Computed values

When the (110) surface of Sc5ZrAu4 (P4/mmm) (4.7 Å film) is calculated with DFT-PBEsol, the density of states within about 0.2 eV of the Fermi level is 1.093 states/eV per atom.
When the $\mathrm{Ga_{Al}}$ defect (site 3 of 3) in BaSc$_4$Al$_5$ (No. 123) (substituted fraction x = 1/20) is calculated with DFT-PBEsol, the substitution energy is -0.3 eV.
When an isolated sheet of nickel dioxide is calculated with hybrid DFT (HSE06), the ionization potential is 9.8 eV.
When the (010) surface plane of beta-silver gallium oxide (film 3.5 angstroms in thickness) is calculated with hybrid DFT (HSE06), the ionization potential is 7.0 eV.
When V3Au2 (I4/mmm) is calculated with DFT-PBEsol, the elastic constant C33 is 239.5 GPa, the elastic constant C44 is 63.31 GPa, the Poisson's ratio (Hill average) is 0.365, the longitudinal speed of sound in a polycrystal is 4.670 km/s, the transverse speed of sound in a polycrystal is 2.156 km/s and the elastic Debye temperature is 296.4 K.
We ran PET-OMat-S (machine-learned potential) on the (110) surface of Sc3RhNi2 (P4/mmm) (8.9 Å film) and found that its surface energy is 1.3 J/m².
We ran WC on orthorhombic PbN3Br(010) (Pnma) (thickness t = 8.4 Å) and found that its ionization potential is 6.2 eV.
We ran DFT-PBEsol on the $\mathrm{Vac_{Ti}}^{×}$ defect (site 2 of 3) in Ti$_5$TaN$_6$ (No. 12) (36-atom host supercell, chemical potentials taken from the elemental phases) and found that its formation energy is 3.1 eV.